formula & symmetry & theory & result \\
\hline
Ba3In2O5Cl2 & I4/mmm & r2SCAN+rVV10 & energy relative to the most stable decomposition products -8 meV atom⁻¹ \\
Ag2SnTe2 & P-3m1 & r2SCAN+rVV10 & energy relative to the most stable decomposition products 35 meV atom⁻¹ \\
YPaPt2 & Pmmn & r2SCAN meta-GGA & energy relative to the most stable decomposition products -37 meV atom⁻¹; total density of states (TDOS) at E$_F$ 0.95 per eV per atom \\
Cs2 Fe1 O5 P1 & Cc & r2SCAN+U & energy relative to the most stable decomposition products 0 meV atom⁻¹ \\
As1 Cl4 N3 S20 & P1 & r2SCAN+D4 & energy relative to the most stable decomposition products 136 meV atom⁻¹ \\
titanium(IV) oxide & Pbcn & r2SCAN meta-GGA & energy relative to the most stable decomposition products 16 meV atom⁻¹ \\
Li2MnO2 & P42/nmc & r2SCAN meta-GGA & energy relative to the most stable decomposition products 24 meV atom⁻¹ \\
F6 Mg1 Pb2 & I4/mmm & HSE06 hybrid DFT & energy relative to the most stable decomposition products 29 meV atom⁻¹ \\
BNT & P4mm & r2SCAN+rVV10 & energy relative to the most stable decomposition products 20 meV atom⁻¹ \\
F1 O5 Rh1 V2 & Pmn2$_1$ & r2SCAN meta-GGA & energy relative to the most stable decomposition products 25 meV atom⁻¹; total density of states (TDOS) at E$_F$ 0.08 per eV per atom \\
Cr1 I1 Y1 & P-3m1 & r2SCAN+rVV10 & energy relative to the most stable decomposition products 88 meV atom⁻¹; total density of states (TDOS) at E$_F$ 0.24 per eV per atom \\
RbCuO & Cmcm & r2SCAN meta-GGA & energy relative to the most stable decomposition products 6 meV atom⁻¹ \\
As1 F3 Li6 & Cmcm & r2SCAN meta-GGA & energy relative to the most stable decomposition products 65 meV atom⁻¹ \\
Co1 Cu1 F6 & C2/m & r2SCAN+U & energy relative to the most stable decomposition products 9 meV atom⁻¹ \\
Cu3 Ir2 Os3 & P-6m2 & r2SCAN meta-GGA & energy relative to the most stable decomposition products 44 meV atom⁻¹; total density of states (TDOS) at E$_F$ 0.68 per eV per atom \\
Al4 Ga2 O9 & P-3c1 & r2SCAN meta-GGA & energy relative to the most stable decomposition products 20 meV atom⁻¹; cohesive energy 5.92 eV atom⁻¹ \\
Br5 I7 La2 Rb6 & P1 & r2SCAN+rVV10 & energy relative to the most stable decomposition products 41 meV atom⁻¹ \\
As1 Ir1 Mn1 & Pnma & r2SCAN meta-GGA & energy relative to the most stable decomposition products 166 meV atom⁻¹ \\
Mn3CrO8 & P1 & r2SCAN+U & energy relative to the most stable decomposition products 29 meV atom⁻¹ \\
ZrOsIrGa & F-43m & r2SCAN meta-GGA & energy relative to the most stable decomposition products 96 meV atom⁻¹ \\
Cl2 N1 O1 & P2$_1$ & r2SCAN+D4 & energy relative to the most stable decomposition products 100 meV atom⁻¹ \\
HoPt2Ge2 & P21/c & DFT (PBE) & energy relative to the most stable decomposition products 9 meV atom⁻¹ \\
S1 Sb2 Te2 & Pm & r2SCAN+rVV10 & energy relative to the most stable decomposition products 28 meV atom⁻¹ \\
Ag2 F7 Ti1 & P2$_1$ & r2SCAN+U & energy relative to the most stable decomposition products 3 meV atom⁻¹ \\